Crystal	Space group	System	Theory	Remark	Result
4H-SiC	-	gallium-on-silicon substitution next to a scandium-on-silicon substitution, 4H polytype, charge -1, spin 1/2, on the hexagonal site of Si and the quasi-cubic site of Si, about Cs symmetry, nucleus: C with 3 Si at 1.82 to 1.85 Å and 1 Sc at 2.10 Å, 3.59 Å from the atom with the most spin, mean of 2 alike	r2SCAN on HSE06 geometries	in a test radical the isotropic part was over 25% off the all-electron value	A$_{iso}$(¹³C) 3.52 MHz; anisotropic ¹³C HFC A$_{aniso}$ (A∥ = A$_{iso}$ + 2A_aniso) 3.33 MHz
C	Fd$\bar{3}$m, No. 227	boron on a lattice site next to beryllium on a lattice site, charge 0, spin 1/2, about Cs symmetry, nucleus: C with 3 C at 1.49 to 1.54 Å and 1 Be at 1.60 Å, 2.76 Å from the atom with the most spin, mean of 2 alike	DD-PBE0 on HSE06 geometries	probably depends on the cell's size	A$_{iso}$(¹³C) 7.89 MHz; anisotropic ¹³C HFC A$_{aniso}$ (A∥ = A$_{iso}$ + 2A_aniso) 7.23 MHz; site spin magnetisation (Voronoi-cell integration) 0.052 electrons